Calculated properties

| compound | space group | case | theory | result |
|---|---|---|---|---|
| CaPd3Ga2 | Imma | no spin | r2SCAN | density 7.81 g/cm³; cohesive energy (E_coh) 4.16 eV per atom; density of states at the Fermi level 0.219 per eV per atom |
| TlOCl | Pmmn | (001) surface, against: water | band alignment in DD-RSH-CAM (as a correction to r2SCAN) | CBM energy above the H⁺/H₂ level at pH 7 (DD-RSH-CAM) -2.23 eV; E(O₂/H₂O) − E_VBM at pH 7 from DD-RSH-CAM 3.97 eV; limiting overpotential available for photocatalytic splitting of neutral water from DD-RSH-CAM -2.23 eV |
| YAlB2O6 | C2/c | - | r2SCAN | net magnetization 0.00 μ_B/atom |
| Nb2AlC MAX phase | P63/mmc | - | PBE | net magnetization 0.00 μ_B/atom |